[RPBE//r2SCAN+rVV10] hydroxylated α-phase Al2O3(0001) at 15.3 bridging OH per nm², reaction O-H* + SiHMe3 → O-SiMe3* + H2 (first ligand exchange), 1.37 nm² surface cell (remark: r2SCAN+rVV10 missed its lab check on barriers): reaction barrier with respect to the adsorbed initial state = 2.33 eV, saddle-point energy relative to the reactant asymptote = 2.59 eV, E_a,rev (from adsorbed products) = 1.11 eV, overall barrier E_b (biggest climb from any state to a downstream state, up to and including desorption) = 2.59 eV
[binary-encounter-Bethe (BEB) theory on G0W0 levels//ωB97X-D3(BJ)] gaseous Hf(NMe2)2(OH), name: bis(dimethylamido)(hydroxo)hafnium (remark: not checked against measurements): total ionization cross section at an incident electron energy of 50 eV = 24.2 Å², total ionization cross section at an incident electron energy of 70 eV = 25.3 Å², total ionization cross section at an incident electron energy of 100 eV = 24.5 Å², total ionization cross section at an incident electron energy of 200 eV = 19.4 Å², total ionization cross section at an incident electron energy of 500 eV = 11.3 Å², total ionization cross section at an incident electron energy of 1000 eV = 6.87 Å²
[dielectric-dependent r2SCAN hybrid on r2SCAN geometries] SiC (P63mc), Sn on Si's site at the Si core of the basal 90° Shockley partial, 4H polytype, Burgers vector 1/3⟨1-100⟩, line along ⟨11-20⟩, glide plane (0001), core structure: glide set, with the single-period reconstruction, one defect per 12.3 Å of line (remark: the same calculation in r2SCAN missed its lab check in Si): binding energy to the dislocation in charge state 0 (positive = attractive) = 0.83 eV
[r²SCAN] amorphous In-Ga-Zn oxide (In:Ga:Zn = 2:3:1), Ga atom (bonded to 5 O; 2.84 Å from the defect) at interstitial H (charge -1; as H on metal; nearest metals Ga at 1.5 Å, Ga at 2.4 Å, Ga at 2.8 Å, Ga at 3.1 Å and Ga at 3.3 Å) (remark: such values missed their lab check; a learned potential made the glass; usually not the lowest form at this charge; includes a lasting rearrangement of the glass): ⁷¹Ga C_Q = -22.8 MHz, EFG tensor asymmetry = 0.80
[HSE06 + transition-state theory with r2SCAN prefactors] Cl on O's site in amorphous In-Ga-Zn oxide (In:Ga:Zn = 1:3:6), mean over sites (remark: a learned potential made the glass; not checked against measurements; a lower hop is often missed; one hop doesn't show how mobile it is): log10 of the Cl hopping rate in s⁻¹ over the lowest barrier, charge state +1, at 100 °C = -3.6, log10 of the Cl hopping rate in s⁻¹ over the lowest barrier, charge state +1, at 250 °C = 1.3, log10 of the Cl hopping rate in s⁻¹ over the lowest barrier, charge state +1, at 400 °C = 3.9
[HSE06 on r2SCAN geometries] boron arsenide (BAs) (No. 216), As-site N at the 30° B-core Shockley partial, Burgers vector 1/6⟨112⟩, line along ⟨110⟩, glide plane (111), core structure: glide set, with its core atoms paired along the line, one defect per 13.5 Å of line (remark: not checked against measurements): thermodynamically stable defect charge state at the core, midgap Fermi level = 0.00 e, most stable charge state in the bulk with the Fermi level at mid-gap = 0.00 e
[r2SCAN ΔSCF on r2SCAN+rVV10 geometries] fluorinated (-111) surface of monoclinic HfO2 with 18.3 F atoms per nm², C atom (in CH4, which has no bond to the surface; bonded to 4 H) of reacted AlHMe2 (split into CH3Al (on F) and CH4 (with no bond to the surface)), areal coverage of 0.76 per square nanometer (remark: its lab check passed, but had no case like this; the surface is metastable, as it has a lower form; other products may be lower): C 1s core-level binding energy (CLBE, from the surface's pre-adsorption vacuum level, aligned to one measured peak) = 290.76 eV
[r2SCAN+rVV10] ferroelectric Pca2_1 Hf0.5Zr0.5O2(001) film sandwiched between Ti-terminated TiN(111) electrodes under short-circuit conditions, 8 cation planes thick, ordered alloy, rock-salt TiN strained to fit the film, abrupt single-domain model, polarization counted from cubic fluorite, with Zr in place of all the outermost cations at its top interface, polarized toward the top interface, planes counted from the interface that the polarization points away from (remark: not checked against measurements): polar cation–anion off-centring along the film normal in cation layer 2 = 0.25 Å, polar cation–anion off-centring along the film normal in cation layer 3 = 0.26 Å, polar cation–anion off-centring along the film normal in cation layer 4 = 0.26 Å, polar cation–anion off-centring along the film normal in cation layer 5 = 0.26 Å, polar cation–anion off-centring along the film normal in cation layer 6 = 0.26 Å, polar cation–anion off-centring along the film normal in cation layer 7 = 0.25 Å
[HSE06-D3(BJ)//r2SCAN+rVV10 with a ωB97M-V cluster correction] α-cristobalite SiO2(101) with 4.9 single silanols per nm², reaction O-VCl3* + H2O + H2O → O-VCl2(OH)* + HCl + H2O (co-reactant's ligand exchange; following O-H* + VCl4 → O-VCl3* + HCl; the grafted V is bonded to one O and one OH of the surface), 1.63 nm² cell (remark: not checked against measurements): co-adsorption energy of both molecules before reaction, negative if bound = -1.55 eV, energy of the separated products relative to the separated reactants = -0.01 eV, pre-desorption reaction energy, from separated reactants to adsorbed products = -0.62 eV, total desorption energy of the two gaseous products = 0.60 eV
[optB86b-vdW on r2SCAN geometries] titanium disilicide (TiSi2) (No. 63), Be diffusion by exchange with a vacancy, on the Si site, paired with a V_Si, axes a < c < b (remark: not checked against measurements; activation energies built on it missed their lab check): E_m in the (010) plane = 0.96 eV, upper bound on the migration barrier for three-dimensional diffusion = 1.68 eV, maximum saddle-point energy of the dopant-moving jumps, with the lowest dopant–vacancy pair as zero = 0.96 eV
[RPBE//r2SCAN+rVV10] InN(0001)-(2×2):H with N adatoms, reaction NH2(g) + H* → NH3(g) (abstraction by a radical) at a surface N adatom, surface cell area 1.30 nm² (remark: not checked against measurements): energy of the separated products relative to the separated reactants = -0.21 eV, pre-desorption reaction energy, from separated reactants to adsorbed products = -0.47 eV, energy of desorption of the gaseous product = 0.26 eV
[r2SCAN with HSE06 band edges] CuAu-ordered GaAlAs2 (P-4m2), Fe on Al's site, an ordered alloy (remark: less sure for a partly filled d or f shell; this method missed its lab check): trap level E_t − E_v (−/0) = 0.91 eV, trap depth E_c − E_t (−/0) = 0.93 eV
[ωB97M-V/SMD//B3LYP-D4 with no outer waters] aqueous conversion of [Au(C2HO4)(H2O)3]²⁺ (square planar, singlet, ligand bound by 1 carboxyl O, protonated at carboxyl O) to [Au(C2H2O4)(OH)(H2O)2]²⁺ (square planar, singlet, ligand bound by 1 carboxyl O, protonated at carboxyl O ×2), balanced by liquid water; ligand, in any protonation state: oxalate (remark: not checked against measurements): standard Gibbs energy change at 25 °C = -0.7 kJ/mol
[r2SCAN on HSE06 geometries] zinc-blende gallium arsenide (No. 216), Pd at the Ga position (PdGa), charge -1, spin 1, about C3v symmetry, nucleus: As with 3 Ga at 2.41 Å and 1 Pd at 2.46 Å, 2.46 Å from the atom with the most spin (remark: the ground state is unsure; sensitive to the k-mesh): quadrupole coupling constant e²qQ/h of ⁷⁵As = -82.5 MHz, net spin within the atom's Voronoi cell = 0.019 electrons
[r2SCAN ΔSCF on r2SCAN+rVV10 geometries] hydroxylated wurtzite ZnO(0001) with a bridging OH density of 5.6 × 10¹⁴ cm⁻², surface Zn atom (bonded to 4 O; 1.3 Å below the adsorbate-free surface's top heavy atom) beside the adsorbed product of the step O-Sn(OMe)3* + H2O → O-Sn(OH)(OMe)2* + MeOH (earlier: Sn(OMe)4 monomer binds at O-H and loses OMe as MeOH), areal coverage of 0.92 per square nanometer (remark: its lab check passed, but had no case like this; the slab has an unscreened polarization field; the product may have lower forms): final-state contribution to the Zn 2p3/2 core-level shift relative to the substrate peak = 0.17 eV
[r²SCAN] bixbyite In2O3 (Ia-3), C on O's site next to interstitial H, net spin 0 μB at charge +3 and 1 μB at charge +2, in a metastable form at charge +3 (remark: it has rearranged away from the named sites; one charge is never the lowest (negative U)): mass-weighted atomic displacement between the relaxed +3 and +2 charge states = 3.68 amu^½ Å, maximum atomic displacement between charge states +3 and +2 = 0.32 Å